Calculated properties

ωB97M-V//r2SCAN+rVV10 gives the reaction Ga* + F* + C2H6(g) → Ga(C2H5)* + HF(g) at a top Ga atom (originally bonded to 5 F) on GaF₃ in the amorphous phase (in-plane supercell area: 1.39 nm2) (remark: not checked against measurements; one site of one small amorphous model) a reaction energy ΔE for taking up the ligand of 0.28 eV. PBEsol predicts that the Ruddlesden-Popper form of Sr₄Zr₃O₁₀ ((001) thin film, 0% in-plane biaxial strain, P21/c, ideal Ruddlesden-Popper setting with a ≤ b) (remark: the same calculation in PBEsol on the r2SCAN+rVV10 structure missed its lab check; the Ruddlesden-Popper cell can't hold tilts that may lower it) has an electronic dielectric constant along a of 4.46, an ε∞ along b of 4.46 and a high-frequency relative permittivity parallel to the c axis of 4.41. r2SCAN+rVV10 gives P42/nmc-phase ZrO₂ whose cation sites are 12.5% Al and whose O sites are 3.12% vacant, the vacancies compensating the dopant (polar-phase (111) in-plane lattice, ε∥ = 0%, this phase in its lowest-energy epitaxial orientation, single quasirandom Zr₂₈Al₄O₆₂ supercell) (remark: not checked against measurements; the tetragonal cell is distorted, and is tetragonal only on average) a computed energy gap (counting any defect levels) of 4.3 eV. r²SCAN predicts that Zn_In in bixbyite indium oxide (space group Ia3̄) (site In (C2), q = +3, 2 unpaired spins) has a distance between Zn and its 2 nearest O neighbours of 1.96 Å, a Zn–O distance (3rd to 4th nearest O atoms) of 2.01 Å and a 5th to 6th shortest Zn–O interatomic distance of 2.32 Å. r2SCAN ΔSCF gives an O atom (neighbours Ga at 1.82 Å (which has 4 O), Zn at 1.91 Å (4 O), Zn at 1.98 Å (4 O); 3.44 Å from the defect) at an O vacancy holding two H (charge 0; as two H on metals; the missing O was bonded to 2 Ga and 1 Zn; nearest metals Ga at 1.8 Å, Ga at 1.9 Å, Zn at 2.4 Å, Zn at 2.6 Å and Ga at 3.4 Å) in amorphous oxide of Ga and Zn in the atomic ratio 1:1 (remark: not checked against measurements; a learned potential made the glass; includes a lasting rearrangement of the glass) an O 1s core-level binding energy shift relative to the O average in the defect-free film of -0.48 eV. r²SCAN gives an In atom (bonded to 4 O and 1 H; to 5 O without the defect; 1.89 Å from the defect) at an O vacancy holding one H (charge -1; as H on metal; the missing O was bonded to 3 In and 1 Ga; nearest metals In at 1.9 Å, In at 2.0 Å, Ga at 2.1 Å, In at 2.7 Å and Ga at 3.7 Å) in amorphous In-Ga oxide (In:Ga = 3:1) (remark: not checked against measurements; a learned potential made the glass; it may ionize in a larger cell; metals trap two of the electrons, and in HSE06 such forms are almost never as stable as charge +1; without the cell's charged background, about 0.2 eV higher per unit of positive charge; with the core hole its sign may differ) an initial-state ΔBE(In 1s) vs. the In mean in the defect-free film of 0.29 eV and an initial-state In 1s core-level binding energy shift relative to the same atom in the defect-free structure of 0.32 eV. r2SCAN ΔSCF gives the O atom (of those within 4 Å) whose 1s level changes most at an O vacancy holding one H (charge +1) in amorphous In-Zn oxide (In:Zn = 1:3) (remark: not checked against measurements; a learned potential made the glass; without the cell's charged background, about 0.2 eV higher per unit of positive charge; some sites aren't minima in HSE06; some sites include a lasting rearrangement of the glass) a mean O 1s core-level binding-energy shift over 21 sites (relative to the O mean in the defect-free film) of 0.21 eV, a shift in O 1s core-electron binding energy (ΔCEBE) from the O average of the film without defects, minimum of 21 sites of -0.46 eV, an O 1s binding energy minus its mean over O atoms in the defect-free film, highest of 21 sites of 0.56 eV, a relative O 1s binding energy (O mean in the defect-free film set to zero), mean across the 4 sites with 2 In + 2 Zn coordination of 0.16 eV, a relative O 1s binding energy (O mean in the defect-free film set to zero), mean across the 10 sites with 1 In + 3 Zn coordination of 0.23 eV and an O 1s XPS binding-energy shift from the element's average in the defect-free film (mean over the 4 sites 4-fold coordinated by Zn) of 0.31 eV. rev-vdW-DF2 predicts that an ordered monolayer of the amine C6H7N (R-NH2 → RNH2*, R = phenyl) on bare Ir(111) (3.93 molecules per nm², 2 per cell) has a mean molecule–substrate bond count of 1 per molecule and an average N(molecule)–Ir(surface) bond distance of 2.25 Å. r2SCAN+rVV10 predicts that the band of the bend of CH bonded to two C and two Mo (mixed with the C-C stretch of CH bonded to two C and Mo; skeletal bend at CH bonded to two C and two Mo; the 2nd highest in wavenumber of 3 such; one mode per cell) at the reacting site after the step aniline → NHPh* + H* (aniline dissociates at a bond to H) on bare Mo(110) (1.1 nm² cell) (remark: not checked against measurements; the product may have lower forms) has an IR intensity per cell with the field normal to the surface of 0.1 km/mol. rev-vdW-DF2 on r2SCAN+rVV10 geometries predicts that the reaction Al-O + HCl → Al-Cl + H-O of one molecule with one Al-O bond in glassy Al₂SiO₅ (lowest of all such bonds tested) (remark: barely checked against measurements; a learned potential made the glass; probably about 0.2 eV too low, to judge by coupled cluster on molecules; the search is unsure in glasses with a metal; the molecule may have easier ways to react) has a relative TS energy ΔETS (w.r.t. the gas-phase reactant and guest-free glass) of -0.20 eV. r2SCAN ΔSCF predicts that an O atom (of a hydroxyl; neighbours Zn at 1.96 Å (which has 4 O), Zn at 2.01 Å (4 O); H at 0.969 Å; 0.97 Å from the defect) at interstitial H (charge -1; as a hydroxyl; nearest metals Ga at 2.3 Å, Zn at 2.3 Å, Zn at 2.6 Å, Zn at 2.7 Å and Zn at 2.8 Å) in amorphous In-Ga-Zn oxide (In:Ga:Zn = 1:3:6) (remark: a learned potential made the glass; metals trap two of the electrons, and in HSE06 such forms are almost never as stable as charge +1; without the cell's charged background, about 0.2 eV higher per unit of positive charge) has an O 1s core-level binding energy shift relative to the O average in the defect-free film of 0.17 eV. optB86b-vdW on r2SCAN geometries gives Be diffusion via vacancies in TaN (tantalum nitride) (space group P6̄2m) (substituting for Ta, as a complex with a vacant Ta site) (remark: the same calculation in r2SCAN missed its lab check; may not be converged with the cell's size) an Ea for diffusion at constant cv of 4.05 eV. rev-vdW-DF2 predicts that the reaction CHC* → CH* + C* on Al-terminated NiAl(100) has a breaking C–C bond length in the transition state of 2.28 Å, a magnitude of the TS imaginary frequency with the slab atoms held fixed of 336 cm^-1, a net Bader charge on the adsorbate in the activated complex of -3.54 e and a ΔZPE‡ (forward) of -0.05 eV. PBEsol ΔSCF on r2SCAN+rVV10 geometries predicts that an O atom (in C5HF6O2; bonded to C, and to 2 Hf of the surface) of reacted hexafluoroacetylacetone (enol) (split into C5HF6O2 (on Hf and O) and H (on O)) on bare monoclinic HfO2(001) (coverage 0.95 per nm²) (remark: its lab check passed, but had no case like this; the surface is metastable, as it has a lower form; other products may be lower) has an O 1s binding energy (referenced to the vacuum level of the adsorbate-free surface, calibrated to one measured line) of 537.36 eV and an O 1s binding energy shift relative to the substrate peak of 1.18 eV. B2GP-PLYP-D3(BJ)//ωB97X-D3(BJ) predicts that the gas-phase dissociative electron attachment e⁻ + AsMe2(NEtMe) → AsMe(NEtMe) + CH3⁻ (remark: not checked against measurements) has a thermochemical onset at 0 K of 2.57 eV. harmonic transition-state theory on rev-vdW-DF2 predicts that SiH₂I₂* → SiHI₂* + H* on Si-terminated PtSi(011) (b < a < c) with 5.1 F nm⁻² preadsorbed (periodic surface cell of 1.58 square nanometres) (remark: this method missed its lab check on clean surfaces' barriers) has a lg(k_rev/s⁻¹) at 300 °C, site-normalised, unit coverages of 8.5. r²SCAN gives Cu_Si in Pd₂Si (palladium silicide) (space group P6̄2m) (lowest-energy inequivalent site) a q_Bader(Cu) of 0.14 e, a local magnetic moment on Cu of 0 μB, a relaxation volume of 3.2 Å³, a closest Cu-Pd contact of 2.51 Å and a closest Cu-Si contact of 2.51 Å. DD-PBE0 on r2SCAN geometries predicts that an extra Mn atom in FSG dielectric (SiOF) (7% F) (EF = E_CBM − Eg/2) (remark: not checked against measurements; the glass is a bond-switching model; no lower charge was tried) has a charge state with the lowest formation energy of 2 e. DD-PBE0 on HSE06 geometries predicts that the As_Ga-Hᵢ complex in cubic gallium arsenide (charge 0, spin 1/2, about C3v symmetry, nucleus: Ga with 4 As at 2.45 to 2.46 Å, 6.05 Å from the atom with the most spin, mean of 6 alike) (remark: this charge is never the stable one; the isotropic part lacks core polarization) has an isotropic hyperfine parameter a(⁶⁹Ga) of 40.3 MHz and a b(⁶⁹Ga) (axial hf term, A∥ = a + 2b) of 1.29 MHz. HSE06 on r2SCAN geometries gives the amorphous oxide of In and Ga in the atomic ratio 1:2 (defects: none) (remark: such values missed their lab check, which had only other elements; a learned potential made the glass) a mean ¹¹⁵In NQCC magnitude (C_Q, average of 8 quenched configurations) of 231 MHz, a ¹¹⁵In NMR quadrupolar coupling C_Q (mean absolute value, minimum over 8 melt-quench models) of 217 MHz, an average magnitude of the ¹¹⁵In quadrupole coupling constant C_Q, highest of 8 melt-quenched structures of 253 MHz and a sample-to-sample 1σ of the mean ¹¹⁵In quadrupolar coupling strength C_Q, 8 quenched samples of 12 MHz. harmonic transition-state theory on rev-vdW-DF2 predicts that the reaction SiH₃N(CH₃)₂* → N(CH₃)₂* + SiH₃* on Si-terminated tetragonal MoSi₂(112) precovered with 19.4 Mo per nm² (periodic surface cell of 1.24 square nanometres) (remark: this method missed its lab check on clean surfaces' barriers; the barrier may be too high, as the path starts above the reactants' lowest state; the surface itself rearranges; the layer rearranges into a higher form than its reference, and a lower one may exist; may be too fast, as any rise to the separated fragments isn't counted) has a log10 of the reactive sticking coefficient at 300 °C of 0.0. r2SCAN+rVV10 predicts that the reaction OMe* → H2C=O* + H* (ligand's decomposition on a metal; following MeOH → OMe* + H) on clean (0001) surface of Co (0.84 nm² simulation cell) has a Bader charge on the reacting C atom in the transition state of 0.50 e, a Bader charge on the reacting O atom in the transition state of -1.15 e and a Bader charge on the reacting H atom in the transition state of -0.12 e. B2GP-PLYP-D3(BJ)//ωB97X-D3(BJ) gives the gas-phase dissociative ionization e⁻ + CuF(hfac) → Cu(hfac) + F⁺ + 2 e⁻ (hfac: hexafluoroacetylacetonato) (remark: not checked against measurements; the double hybrid and the other functionals disagree) a thermochemical onset at 0 K of 20.46 eV. PBEsol on r2SCAN geometries gives interstitial Ru in Ti (space group P63/mmc) (remark: not checked against measurements) a heat of solution of Ru from bulk ruthenium of 0.90 eV.